First-principles data

r2SCAN+rVV10 gives Rb4AuH3 in Pmmm an average Bader charge of Rb of 0.78 e, an average Bader charge of Au of -0.79 e and an average Bader charge of H of -0.77 e. DFT (r2SCAN) gives YNi2Te3 in P21/m a Drude plasma energy ħΩ_p of 2.81 eV, a root mean square (RMS) electron velocity on the Fermi surface of 3.11 ×10⁵ m/s, a ρ·λ of 20.9 ×10⁻¹⁶ Ω m², a minimum unscreened plasma frequency of 1.72 eV, a Drude plasma energy (maximum over directions) of 3.89 eV and a ρ × λ (best axis) of 11.8 ×10⁻¹⁶ Ω m². DFT (r2SCAN) gives AuNiSc$_2$C in P4/mmm a spectral reflectance R(λ) at 450 nm of 42 %, a spectral reflectance R(λ) at 550 nm of 49 %, a spectral reflectance R(λ) at 633 nm of 45 % and a spectral reflectance R(λ) at 650 nm of 45 %. DFT (r2SCAN) predicts that BaMgPdAl in R3m has an interband imaginary permittivity ε″ at 3 eV of 6.2 and an interband imaginary permittivity ε″ at 5 eV of 3.5. DFT (r2SCAN) predicts that Ti$_3$CuLa$_2$O$_{10}$ in I-4m2 has a bulk modulus divided by modulus of rigidity of 1.93, a longitudinal sound velocity of 6.67 km s⁻¹, a S-wave velocity V$_S$ of 3.69 km s⁻¹, an average sound velocity of 4.11 km s⁻¹, a Debye temperature T$_D$ of 535 K and a minimum lattice thermal conductivity of 1.5 W m⁻¹ K⁻¹. DFT (r2SCAN) gives MnMo$_2$Ta$_3$ in Cmmm a Re ε$_r$ at 633 nm wavelength of 3.0 and an ε$_2$ at 633 nm of 22. DFT (r2SCAN) gives Zn$_3$Rh$_4$Ni in Pmmm a Drude plasma energy ħΩ_p of 4.35 eV, a root mean square (RMS) electron velocity on the Fermi surface of 3.91 ×10⁵ m/s, a ρ·λ of 11.2 ×10⁻¹⁶ Ω m², a minimum unscreened plasma frequency of 2.36 eV, a Drude plasma energy (maximum over directions) of 5.74 eV and a ρ × λ (best axis) of 6.55 ×10⁻¹⁶ Ω m². DFT (r2SCAN) predicts that MgLa$_3$ in P4/mmm has an atomic volume of 34.3 Å³ per atom.